Q: What does r2SCAN ΔSCF on r2SCAN+rVV10 geometries give for an F atom (in F2S; bonded to S; F-S 1.57 Å) of reacted SF6 (split into F2S (on N) and 4 × F (on Si)) on bare (0001)-oriented β-Si$_{3}$N$_{4}$ surface (areal coverage of 0.67 per square nanometer) (remark: its lab check passed, but had no case like this; the surface is metastable, as it has a lower form; other products may be lower)?
A: The core-level F 1s binding energy (from the vacuum level of the adsorbate-free surface, calibrated to one measured line) is 692.87 eV.

Q: What does r2SCAN ΔSCF on r2SCAN+rVV10 geometries give for an F atom (bonded to C; F-C 1.30 Å; one of 2 alike) of intact adsorbed hexafluorobutadiene on clean (001)-oriented monoclinic HfO$_{2}$ surface (areal coverage of 0.95 per square nanometer) (remark: its lab check passed, but had no case like this; the surface is metastable, as it has a lower form; at best metastable, as a reacted form is lower; a bond of the surface opens)?
A: The core-level F 1s binding energy (from the vacuum level of the adsorbate-free surface, calibrated to one measured line) is 694.05 eV.

Q: What does PBEsol ΔSCF on r2SCAN+rVV10 geometries give for an F atom (in C5HF6O2; bonded to C; one of 6 alike) of reacted hexafluoroacetylacetone (enol) (split into C5HF6O2 (on Ti) and H (on O)) on bare rutile-phase TiO$_{2}$ (110) substrate (areal coverage of 0.87 per square nanometer) (remark: its lab check passed, but had no case like this; other products may be lower)?
A: The core-level F 1s binding energy (from the vacuum level of the adsorbate-free surface, calibrated to one measured line) is 693.57 eV.

Task: estimate the HSE06 ΔSCF on r2SCAN+rVV10 geometries result for an F atom (bonded to Si of the surface; F-surface Si 1.57 Å; one of 2 alike) of reacted ClF3 (split into Cl (on Si), 2 × F (on Si) and Cl2FSi (with Cl2Si from the slab, with no bond to the surface)) on Cl/Si(111) (1 ML, one Cl on each top Si) (areal coverage of 0.87 per square nanometer) (remark: other products may be lower).
Answer: core-level F 1s binding energy (from the vacuum level of the adsorbate-free surface, calibrated to one measured line) 692.60 eV

Q: What does PBEsol ΔSCF on r2SCAN+rVV10 geometries give for an F atom (bonded to 2 W of the surface; one of 2 alike) of reacted SF4 (split into S (on W) and 4 × F (on W)) on uncovered (110) face of tungsten (areal coverage of 0.88 per square nanometer) (remark: its lab check passed, but had no case like this; other products may be lower)?
A: The core-level F 1s binding energy (from the Fermi level, calibrated to one measured line) is 684.56 eV.

Task: estimate the PBEsol ΔSCF on r2SCAN+rVV10 geometries result for a surface F atom (bonded to Al; 0.1 Å below the adsorbate-free surface's top heavy atom; one of 2 alike) beside reacted SiH2Cl2 (split into ClH2Si (on Al and F) and Cl (on Al)) on AlN(0001) with a 3:4 ratio of adsorbed F to top-layer Al (areal coverage of 1.00 per square nanometer) (remark: its lab check passed, but had no case like this; the slab has an unscreened polarization field; the slab's own field lowers the top's lines by roughly 0.55 eV against the substrate's; other products may be lower).
Answer: core-level F 1s binding energy (from the vacuum level of the adsorbate-free surface, calibrated to one measured line) 690.59 eV

Task: estimate the PBEsol ΔSCF on r2SCAN+rVV10 geometries result for an F atom (bonded to Cl, and to Mg of the surface; one of 2 alike) of intact adsorbed ClF3 on clean (100) surface of MgO (areal coverage of 0.71 per square nanometer) (remark: its lab check passed, but had no case like this; at best metastable, as a reacted form is lower; less sure, as electrons probably drifted into a level that the hole pulls down).
Answer: core-level F 1s binding energy (from the vacuum level of the adsorbate-free surface, calibrated to one measured line) 689.14 eV

Task: estimate the r2SCAN ΔSCF on r2SCAN+rVV10 geometries result for an F atom (in C4F4; bonded to C; one of 4 alike) of reacted hexafluorobutadiene (split into 2 × F (on Al) and C4F4 (on Al)) on uncovered (111) face of aluminum (areal coverage of 0.91 per square nanometer) (remark: its lab check passed, but had no case like this; other products may be lower).
Answer: core-level F 1s binding energy (from the Fermi level, calibrated to one measured line) 685.38 eV

Task: estimate the PBEsol ΔSCF on r2SCAN+rVV10 geometries result for an F atom (bonded to 2 Cu of the surface) of adsorbed atomic F on bare Cu(100) (coverage 0.99 per nm²) (remark: its lab check passed, but had no case like this).
Answer: core-level F 1s binding energy (from the Fermi level, calibrated to one measured line) 682.89 eV

Task: estimate the r2SCAN ΔSCF on r2SCAN+rVV10 geometries result for an F atom (in F5W; bonded to W; F-W 1.87 Å) of the adsorbed product of the step WF6 → WF5* + F* on clean (110) surface of GaAs (areal coverage of 0.74 per square nanometer) (remark: its lab check passed, but had no case like this; the product may have lower forms; less sure, as electrons probably drifted into a level that the hole pulls down).
Answer: core-level F 1s binding energy (from the vacuum level of the adsorbate-free surface, calibrated to one measured line) 689.42 eV

Q: What does r2SCAN ΔSCF on r2SCAN+rVV10 geometries give for an F atom (bonded to Ge of the surface; accepting an H bond from F) of reacted F2 (split into HF (with H from the slab, with no bond to the surface) and F (on Ge)) on Ge(100)-(2×1), with one H on each dimer atom (coverage 0.78 per nm²) (remark: other products may be lower)?
A: The core-level F 1s binding energy (from the vacuum level of the adsorbate-free surface, calibrated to one measured line) is 689.39 eV.